Task: estimate the r²SCAN+rVV10 result for VZr2S3Se3 in P3m1.
Answer: lowest zone-center optical phonon frequency (negative if imaginary) -204.8 cm^-1